formula; space group; system; theory; remark; calculated bandgap [eV]; experiment
Al3In2NAs3Sb; Cm; -; HSE06; -; 0.0; -
Si5C3; P3m1; (11-20) surface, 4.8 Å film; HSE06; doubtful; 0.2; -
rhombohedral Mg2SeTe(11-20); R3m; 6.6 Å thick film; r2SCAN; -; 2.9; -
NaZn4P3; C2/m; -; HSE06; -; 1.1; -
tetragonal AlAg8(100); I4/mmm; 8.5 Å thick film; HISS; -; 0.0; -
orthorhombic BiSeCl; Pnma; -; r²SCAN+D4; -; 2.0; -
Fe5Pt2PdNi2; P4/mmm; (110) surface, 3.7 Å film; HSE06; -; 0.0; -
B1 AlN; -; -; TPSS; -; 5.3; AlN (hexagonal, P63mc): band gap = 6.0 eV
tetragonal GaIn2AsSb2(100); I-4m2; 6.6 Å thick film; HISS+SOC; -; 0.7; -
monoclinic NiGeP3(010); Cc; 10.6 Å thick film; HISS; -; 0.0; -
LiAgAl2Se4; I-4; -; PBEsol; -; 2.0; -
tetragonal InAu2Zr3; P4/mmm; -; v2-sregTM; -; 0.0; -
cubic In2Y6N(111); Fm-3m; 11.1 Å thick film; HSE06; -; 0.0; -
monoclinic Al4CuAgNi; Pm; -; r2SCAN; -; 0.0; -
MnP-type WP; Pnma; -; rev-vdW-DF2; -; 0.0; band gap = 0 eV (B31, a metal, no gap)
Ca5LaN4; C2/m; (010) surface, 5.4 Å film; HSE06; -; 0.0; -
monoclinic Ag4K4Rb4AsP3; Cm; -; CAM-B3LYP; -; 4.2; -
tetragonal Sn6Co4Y(001); I-42m; 13.9 Å thick film; r²SCAN+rVV10; -; 0.0; -
orthorhombic HgAg2GeS2Te2(110); Fmm2; 15.0 Å thick film; HSE12; -; 1.5; -
Nb3WMo2; Cmmm; (100) surface, 4.5 Å film; PBEsol; -; 0.0; -
tetragonal CrW4Ta3; P4/mmm; -; PBEsol; -; 0.0; -
FeYO3 orthoferrite(100); -; 8.3 Å thick film; HSE06; doubtful: the run may have ended in a false, metastable or unconverged electronic or spin state; 1.2; FeYO3 (Pnma): band gap = 2.6 eV (n-type electrode)
Pt2Nb3Ti4; -; thin film exposing the (10-10) face, thickness ≈ 8 Å, indices referred to the ordered cell, Au substituted for the outermost Pt; PBEsol; -; 0.0; -
tetragonal Zn6AuPd3Ni2; I4mm; -; r2SCAN; -; 0.0; -
tetragonal CuYbAs2(100); P4/nmm; 5.8 Å thick film; HSE06; -; 0.0; -
Mg2CdSe2Te; Cmc21; -; HSEsol; -; 2.6; -
tetragonal Ag5HfMg4(101); P4/mmm; 12.5 Å thick film; WC; -; 0.0; -
rhombohedral PtCo(11-20); R3m; 4.0 Å thick film; BEEF-vdW; -; 0.0; bulk PtCo (phase not stated): band gap = 0 eV (metallic, no gap)
orthorhombic Zn7MgSeTe7; Pmm2; -; r²SCAN+D3(BJ)-ATM; -; 1.9; -
AlCe; -; thin film exposing the (110) face, thickness ~9 Å, La replacing the outermost Ce atoms; PBEsol; -; 0.0; -
tetragonal AlRhIrW; I4/mmm; -; PBEsol; -; 0.0; -
monoclinic Ta2S3(110); P2_1/m; 8.6 Å thick film; HSE06; -; 0.6; -